{"compound": "Pb3Se2Te", "space_group": "C2/c", "system": "-2.4% (100) biaxial strain, out-of-plane dimension fixed", "method": "MACE-MPA-0 (machine-learned potential)", "E(ε) − E(0) [meV/atom]": 10.97, "average in-plane normal stress (+ tensile, − compressive) [GPa]": -2.410}
{"compound": "In3Al4P3As4", "space_group": "R3m", "system": "uniaxial strain ∥ [0001]: +0.8%", "method": "PET-OMat-S (machine-learned potential)", "E(ε) − E(0) [meV/atom]": 0.569, "σ (uniaxial, tension positive) [GPa]": 0.908}
{"compound": "ordered SnS0.5Se1.5", "space_group": "C2/m", "system": "(100) plane strained biaxially by +2%", "method": "SevenNet-0+D3(BJ) (machine-learned potential)", "E(ε) − E(0) [meV/atom]": 5.728, "average in-plane normal stress (+ tensile, − compressive) [GPa]": 1.845}
{"compound": "Nb3AsP2", "space_group": "Cm", "system": "+2% (010) biaxial strain, out-of-plane dimension fixed", "method": "DFT-PBEsol", "E(ε) − E(0) [meV/atom]": 15.73, "average in-plane normal stress (+ tensile, − compressive) [GPa]": 7.662}
{"compound": "FePTe3", "system": "sheet, +4% in-plane uniaxial strain perpendicular to the shortest lattice vector, other dimensions fixed", "method": "PET-MAD-S 1.6 (machine-learned potential)", "E(ε) − E(0) [meV/atom]": 12.64, "in-plane uniaxial stress (+ tensile, − compressive) [N/m]": 2.575}
{"compound": "K2NiF4-type Sr2ZrO4", "system": "uniaxial strain ∥ [110]: +0.5%", "method": "DFT-r2SCAN", "E(ε) − E(0) [meV/atom]": 0.144, "σ (uniaxial, tension positive) [GPa]": 0.798}
{"compound": "ZrSn2S6", "system": "sheet, -0.5% biaxial strain in its plane", "method": "DFT-PBE", "E(ε) − E(0) [meV/atom]": 0.650, "mean in-plane stress (σ_xx + σ_yy)/2 (negative in compression) [N/m]": -0.422}
{"compound": "A-type La2O3", "system": "(0001) plane strained biaxially by -2.4%", "method": "DFT-PBEsol", "E(ε) − E(0) [meV/atom]": 14.71, "average in-plane normal stress (+ tensile, − compressive) [GPa]": -6.188}
{"compound": "Sr2NCl", "space_group": "R-3m", "system": "+1% biaxial strain in the (0001) plane", "method": "DFT-PBEsol", "E(ε) − E(0) [meV/atom]": 1.496, "average in-plane normal stress (+ tensile, − compressive) [GPa]": 1.117}
{"compound": "elpasolite Cs2LiLaCl6", "space_group": "Fm-3m", "system": "under +1.5% shear between [001] and [110]", "method": "DFT-r2SCAN", "E(ε) − E(0) [meV/atom]": 0.246, "σ_shear [GPa]": 0.170}
{"compound": "PtPd2NiSi2", "space_group": "P-4m2", "system": "(100) plane strained biaxially by -0.75%", "method": "PET-OMat-S (machine-learned potential)", "E(ε) − E(0) [meV/atom]": 1.140, "average in-plane normal stress (+ tensile, − compressive) [GPa]": -1.629}
{"compound": "GeSi9", "space_group": "I-4m2", "system": "+0.8% uniaxial strain along [100]", "method": "Tersoff (force field)", "E(ε) − E(0) [meV/atom]": 0.568, "σ (uniaxial, tension positive) [GPa]": 1.125}
{"compound": "quartz-type BPO4", "system": "(0001) plane strained biaxially by +3%", "method": "MACE-MPA-0 (machine-learned potential)", "E(ε) − E(0) [meV/atom]": 8.485, "average in-plane normal stress (+ tensile, − compressive) [GPa]": 4.187}
{"compound": "In5N2P3", "space_group": "Cm", "system": "-3% (11-20) biaxial strain, out-of-plane dimension fixed", "method": "PET-OMat-S (machine-learned potential)", "E(ε) − E(0) [meV/atom]": 22.96, "average in-plane normal stress (+ tensile, − compressive) [GPa]": -5.935}
{"compound": "Sn2GeTe3", "space_group": "P-3m1", "system": "+1% biaxial strain in the (11-20) plane", "method": "DFT-r2SCAN", "remark": "doubtful", "E(ε) − E(0) [meV/atom]": 1.919}
{"compound": "ordered Ga0.2Al0.8As", "space_group": "R3m", "system": "uniaxial strain ∥ [0001]: +1.2%", "method": "GFN1-xTB (tight binding)", "E(ε) − E(0) [meV/atom]": 0.955, "σ (uniaxial, tension positive) [GPa]": 1.146}
{"compound": "ordered Hg0.5Zn0.5S", "space_group": "R3m", "system": "(0001) plane strained biaxially by +2%", "method": "DFT-PBE", "E(ε) − E(0) [meV/atom]": 5.288, "average in-plane normal stress (+ tensile, − compressive) [GPa]": 1.885}
{"compound": "BiS2", "space_group": "C2/m", "system": "-2% biaxial strain in the (001) plane", "method": "PBE+D3(BJ)", "E(ε) − E(0) [meV/atom]": 7.552, "average in-plane normal stress (+ tensile, − compressive) [GPa]": -2.579}
{"compound": "ordered Mg0.25Zn0.75O", "space_group": "I-42m", "system": "(001) plane strained biaxially by +1.5%", "method": "DFT-PBE", "E(ε) − E(0) [meV/atom]": 1.616, "average in-plane normal stress (+ tensile, − compressive) [GPa]": 1.425}
{"compound": "Sr3HfTi2O9", "space_group": "P-3m1", "system": "+3% (0001) biaxial strain, out-of-plane dimension fixed", "method": "DFT-PBEsol", "E(ε) − E(0) [meV/atom]": 26.99, "average in-plane normal stress (+ tensile, − compressive) [GPa]": 11.21}
{"compound": "TlInS2-II", "system": "under +2.25% shear between [0001] and [11-20]", "method": "MACE-MPA-0 (machine-learned potential)", "E(ε) − E(0) [meV/atom]": 0.731, "σ_shear [GPa]": 0.421}
{"compound": "ordered Mg0.5Hg0.5Se", "space_group": "P3m1", "system": "uniaxial strain ∥ [1-100]: -1.5%", "method": "vdW-DF-cx", "E(ε) − E(0) [meV/atom]": 0.703, "σ (uniaxial, tension positive) [GPa]": -0.475}
{"compound": "CsLaNb2O7", "space_group": "P4/mmm", "system": "+2% uniaxial strain along [100]", "method": "DFT-PBE", "E(ε) − E(0) [meV/atom]": 3.679, "σ (uniaxial, tension positive) [GPa]": 3.807}
{"compound": "Bi5SbSe4Te5", "space_group": "Cm", "system": "(001) plane strained biaxially by +2.4%", "method": "PBE+D3(BJ)", "E(ε) − E(0) [meV/atom]": 7.385, "average in-plane normal stress (+ tensile, − compressive) [GPa]": 1.560}
{"compound": "ordered GaTe0.5Se0.5", "space_group": "P-6m2", "system": "uniaxial strain ∥ [11-20]: +2%", "method": "PBE+D3(BJ)", "E(ε) − E(0) [meV/atom]": 2.248, "σ (uniaxial, tension positive) [GPa]": 1.353}
{"compound": "Na2PtO3", "space_group": "Fddd", "system": "-2% biaxial strain in the (001) plane", "method": "PET-MAD-S 1.6 (machine-learned potential)", "E(ε) − E(0) [meV/atom]": 5.946, "average in-plane normal stress (+ tensile, − compressive) [GPa]": -4.427}
{"compound": "CdHgSSe", "space_group": "P3m1", "system": "uniaxial strain ∥ [11-20]: +1.5%", "method": "Stillinger-Weber (force field)", "E(ε) − E(0) [meV/atom]": 1.382, "σ (uniaxial, tension positive) [GPa]": 1.116}
{"compound": "La3Ru4Fe4B6", "space_group": "Fmm2", "system": "under +3% shear between [010] and [100]", "method": "PET-OMat-S (machine-learned potential)", "E(ε) − E(0) [meV/atom]": 2.108, "σ_shear [GPa]": 1.709}
{"compound": "Sn3PtS8", "space_group": "R-3m", "system": "(0001) plane strained biaxially by +1.6%", "method": "DFT-PBE", "E(ε) − E(0) [meV/atom]": 2.778, "average in-plane normal stress (+ tensile, − compressive) [GPa]": 1.282}
{"compound": "ordered Sc0.5In0.5N", "space_group": "C2/m", "system": "under +1.5% shear between [001] and [010]", "method": "SevenNet-0 (machine-learned potential)", "E(ε) − E(0) [meV/atom]": 0.754, "σ_shear [GPa]": 1.314}
{"compound": "YScAlN3", "space_group": "C2/m", "system": "+2.4% strain along the [001] axis, no transverse cell relaxation", "method": "MACE-MPA-0 (machine-learned potential)", "E(ε) − E(0) [meV/atom]": 5.288, "σ (uniaxial, tension positive) [GPa]": 5.589}
{"compound": "Sn2C3Si3", "space_group": "Cm", "system": "+2.25% uniaxial strain along [001]", "method": "PET-OMat-S (machine-learned potential)", "E(ε) − E(0) [meV/atom]": 4.714, "σ (uniaxial, tension positive) [GPa]": 4.304}